Simulation summary

Within r²SCAN+rVV10, the reaction AsCl3(g) → AsCl2* + Cl* (dissociative adsorption) at the two atoms of one dimer (bare Si and bare Si) on Si(001)-(2×1):Cl surface, apart from the reacting sites (2.36 nm² cell) is found to have an As-Si bond length of the newly formed bond in the product of 2.47 Å and a Cl-Si bond length of the newly formed bond in the product of 2.06 Å.